Simulation summary

Compound & Space group & System & Method & Largest displacement magnitude among host-lattice atoms [Å] \\
\hline
Cd$_5$S$_2$Se$_3$ & C2, No. 5 & neutral interstitial oxygen (O$_{i}$), cell size N$_{atoms}$ = 40 & HSE06 & 0.625 \\
La6In2NO & Fm-3m & neutral C interstitial, 40-atom cell & r2SCAN & 0.043 \\
Ca$_2$RhIn$_3$ & P6$_3$/mmc, No. 194 & neutral native indium interstitial (In$_{i}$), cell size N$_{atoms}$ = 36 & r2SCAN & 2.656 \\
BaCuO$_2$ & P3$_1$21, No. 152 & neutral native oxygen interstitial (O$_{i}$), cell size N$_{atoms}$ = 36 & r2SCAN & 0.214 \\
La3SnSb2 & Immm & neutral O interstitial, 30-atom cell & r2SCAN & 0.477 \\
PtAgBi$_2$O$_6$ & R3, No. 146 & neutral interstitial boron (B$_{i}$), cell size N$_{atoms}$ = 30 & PBEsol & 1.628 \\
Ca$_2$Au$_3$Zn$_6$ & P31m, No. 157 & neutral native gold interstitial (Au$_{i}$), cell size N$_{atoms}$ = 33 & r2SCAN & 0.407 \\
MgMnO$_2$ & C2/m, No. 12 & neutral interstitial lithium (Li$_{i}$), cell size N$_{atoms}$ = 32 & r2SCAN & 0.346 \\
Mg$_6$CdZnO$_8$ & C2/m, No. 12 & neutral interstitial fluorine (F$_{i}$), cell size N$_{atoms}$ = 32 & HSE06 & 1.460 \\
ScGa$_4$Al$_3$N$_8$ & Cm, No. 8 & neutral interstitial oxygen (O$_{i}$), cell size N$_{atoms}$ = 32 & HSE06 & 0.688 \\
In5GaSe4S2 & P3m1 & neutral Ga interstitial, 36-atom cell & r²SCAN+D3(BJ) & 0.319 \\
AuCuSn$_2$ & P1, No. 1 & neutral native copper interstitial (Cu$_{i}$), cell size N$_{atoms}$ = 24 & r2SCAN & 0.176 \\